Task: estimate the r2SCAN+rVV10 result for CHF3 on the bare Y2O3(111) surface, bixbyite structure (molecular adsorption, coverage 0.52 nm⁻²).
Answer: shortest bond from adsorbate F to surface Y 2.61 Å, largest change in C-F bond length on adsorption 0.033 Å and largest change in C-H bond length on adsorption 0.004 Å